Simulation summary

Task: estimate the r2SCAN ΔSCF on r2SCAN+rVV10 geometries result for a surface O atom (bonded to H and Hf, and to Zn of the adsorbate; 0.2 Å above the adsorbate-free surface's top heavy atom) beside the adsorbed product of the step O-ZnEt* + H2O → O-Zn(OH)* + C2H6 (earlier: ZnEt2 binds at O-H and loses Et as C2H6) on hydroxylated monoclinic HfO2(-111), with 2.3 terminal OH and 2.3 bridging OH per nm² (coverage 0.76 per nm²) (remark: its lab check passed, but had no case like this; the product may have lower forms).
Answer: EB(O 1s) (adsorbate-free surface E_vac = 0, calibrated to one experimental line) 537.42 eV, O 1s BE shift from the substrate signal 2.22 eV, initial-state term of ΔEB(O 1s) relative to the substrate line 1.12 eV and final-state relaxation term in BE(O 1s) − BE(substrate O 1s) 1.10 eV

Task: estimate the PBEsol ΔSCF on r2SCAN+rVV10 geometries result for an O atom (in C10H10LaO3; bonded to O and C; one of 2 alike) of the adsorbed product of the step O-La(C5H5)2* + O3 → O-La(C5H5)(C5H5O3)* (earlier: LaCp3 binds at O-H and loses Cp as CpH) on (101)-oriented α-cristobalite SiO2 with a single-silanol surface concentration of 4.9 × 10¹⁴ cm⁻² (surface coverage 0.61 nm⁻²) (remark: its lab check passed, but had no case like this; the product may have lower forms; less sure, as electrons probably drifted into a level that the hole pulls down).
Answer: EB(O 1s) (adsorbate-free surface E_vac = 0, calibrated to one experimental line) 538.54 eV and O 1s BE shift from the substrate signal 0.60 eV